{"compound": "α-cristobalite SiO₂(101) with 4.9 Q3 silanols (single Si-OH) per nm²", "system": "reaction O-Hf(C5H5)(NMe2)2* + NH3 → O-Hf(C5H5)(NH2)(NMe2)* + HNMe2 (co-reactant's ligand exchange; following O-H* + HfCp(NMe2)3 → O-Hf(C5H5)(NMe2)2* + HNMe2; the grafted Hf is bonded to one O of the surface), cell cross-section 1.63 nm² parallel to the surface", "method": "RPBE//r2SCAN+rVV10", "remark": "r2SCAN+rVV10 missed its lab check on barriers; a higher saddle may lie on the way; a lower path may exist", "activation barrier (from the adsorbed state) [eV]": 1.61, "transition-state energy (relative to the separated reactants) [eV]": 1.29}
{"compound": "gas-phase reaction La(OEt)3 + NH3 → La(NH2)(OEt)2 + EtOH", "method": "PBE0-D3(BJ)", "remark": "not checked against measurements", "reaction enthalpy at 298 K [kJ/mol]": 86.5, "reaction entropy at 298 K and 1 bar [J/(mol K)]": 26}
{"compound": "a-InZnO (In:Zn = 1:5)", "system": "O atom (neighbours Zn at 1.92 Å (which has 4 O), Zn at 1.94 Å (4 O), Zn at 1.95 Å (4 O), Zn at 2.14 Å (4 O); 2.42 Å from the defect) at interstitial H (charge -1; as H on metal; nearest metals Zn at 1.6 Å, Zn at 1.7 Å, Zn at 2.7 Å, Zn at 2.7 Å and Zn at 2.8 Å)", "method": "r²SCAN", "remark": "not checked against measurements; a learned potential made the glass; usually not the lowest form at this charge; without the cell's charged background, about 0.2 eV higher per unit of positive charge; with the core hole its sign may differ", "initial-state O 1s binding-energy shift (relative to its element's mean in the defect-free film) [eV]": -0.24, "initial-state O 1s binding-energy shift (relative to the same atom without the defect) [eV]": -0.62}
{"compound": "CH₃C(CH₃)OH* on Rh(111)", "method": "RPBE//rev-vdW-DF2", "remark": "the same calculation in rev-vdW-DF2 missed its lab check", "formation energy (against CH4(g), H2O(g) and H2(g)) [eV]": 3.34}
{"compound": "indium phosphide", "system": "Bᵢ, charge state +1", "method": "r²SCAN", "distance from B to P (the nearest P) [Å]": 1.73, "stretching force constant between B and P (the nearest P) [eV/Å²]": 29.8, "distance from B to In (the nearest In) [Å]": 2.25, "stretching force constant between B and In (the nearest In) [eV/Å²]": 9.8, "distance from B to In (the 2nd nearest In) [Å]": 3.10, "stretching force constant between B and In (the 2nd nearest In) [eV/Å²]": 0.3}
{"compound": "gaseous OsH", "system": "name: osmium monohydride", "method": "ωB97M-V//ωB97X-D3(BJ)", "remark": "not checked against measurements; a ground state's spin is unsure", "adiabatic electron affinity [eV]": 0.76, "anion vertical detachment energy [eV]": 0.75}
{"compound": "gaseous SiEtCl", "system": "name: chloro(ethyl)silicon", "method": "r2SCAN-D4//ωB97X-D3(BJ)", "remark": "this method's mean absolute error is over its lab check's limit", "adiabatic electron affinity [eV]": 1.08}
{"compound": "a-InGaO (In:Ga = 3:1)", "system": "In atom (with a share of the trapped electrons; neighbours O at 2.14, 2.17, 2.19 and 2.22 Å; nearest metal In at 2.71 Å; 3.7 Å from the defect) at an O vacancy holding one H (charge -1; as H on metal; the missing O was bonded to 2 In and 2 Ga; nearest metals Ga at 2.0 Å, In at 2.2 Å, In at 2.4 Å, Ga at 2.5 Å and Ga at 3.3 Å)", "method": "LAK on r2SCAN geometries", "remark": "such values missed their lab check, which had only other elements; a learned potential made the glass; it may ionize in a larger cell; metals trap two of the electrons, and in HSE06 such forms are almost never as stable as charge +1; includes a lasting rearrangement of the glass; the sign means little, as η is near 1", "quadrupole coupling C_Q of ¹¹⁵In [MHz]": -234, "field-gradient asymmetry η": 0.96}